First-principles data

As measured, ErPd2Sn (Fm-3m) has an ordered moment of 5.7 μB (L2_1 (Heusler), for Er). We ran OFR2 on Heusler ErPd₂Sn and found that its electronic DOS in a window of about ±0.2 eV centered on the Fermi energy is 2.183 states/eV per atom, its mean magnitude of the group velocity on the Fermi surface is 1.433 10⁵ m/s, its near-E_F spin polarization is -79.56 % and its largest local magnetic moment (spin contribution) is 2.695 μ_B. We ran GGA-PBEsol on In substituting for Sn in TlHSnF6 in P1 (1 in 4) and found that its calculated largest energy gap near the Fermi level is 2.855 eV and its calculated E_gap (HOMO-LUMO) is 0.252 eV. We ran r²SCAN+rVV10 on orthorhombic TiCoGe in #62 and found that its mean atomic volume is 13 Å³ per atom. When a Fe_W center in hexagonal WAl₅ in #182 (substituted fraction x = 1/6) is calculated with GGA-PBEsol, the electronic DOS in a window of about ±0.4 eV centered on the Fermi energy is 0.246 states/eV per atom. We ran PET-OMat-S (machine-learned potential) on a Si_Ga center in monoclinic Mg₂Ga₂Al₃ in #12 (substituted fraction x = 1/8) and found that its energy of substitution is 0.2 eV. When hexagonal CaHg₂ in #191 is calculated with HSE, the electronic DOS in a window of about ±0.2 eV centered on the Fermi energy is 0.387 states/eV per atom and the mean magnitude of the group velocity on the Fermi surface is 7.246 10⁵ m/s. When orthorhombic Rh₂CoCu₂Al₅ in #38 is calculated with r²SCAN (remark: doubtful), the incompressibility is 169 GPa. We ran SevenNet-0 (machine-learned potential) on a Ni_Si center in tetragonal Hf₃Si₂ in #127 (substituted fraction x = 1/12) and found that its energy of substitution is 1.2 eV. We ran N12 on a neutral Ru_Rh center in tetragonal RuRhPt₆ in #123 (32 atoms per supercell, pure elements as reference) (remark: doubtful: it includes the strain energy of another functional's geometry) and found that its ΔE_f is 0.4 eV. We ran r²SCAN on a (010) slab of monoclinic CaCoTeO₅ in #15 (slab thickness = 9.2 Å) and found that its specific surface energy is 1.7 J m⁻². When monoclinic CdPbAsP in #9 is calculated with GGA-PBEsol (remark: without LO-TO splitting), the maximum zone-center phonon frequency (no LO-TO splitting) is 291 1/cm. When an In_Mg center in cubic MgZrPtPd in #216 (substituted fraction x = 1/8) is calculated with OFR2, the electronic DOS in a window of about ±0.4 eV centered on the Fermi energy is 0.593 states/eV per atom.